* RaLa2Mn2O7 in I4/mmm: r²SCAN+U ε_2^inter(3 eV) 1.2, ε_2^inter(5 eV) 1.9
* UPuNiPt in F-43m: r2SCAN ε_2^inter(3 eV) 22, ε_2^inter(5 eV) 14
* Ti2Mn3Ge in P6_3/mmc: r2SCAN ε_2^inter(3 eV) 18, ε_2^inter(5 eV) 9.4
* La3CoAg2 in Cmmm: r2SCAN ε_2^inter(3 eV) 11, ε_2^inter(5 eV) 4.1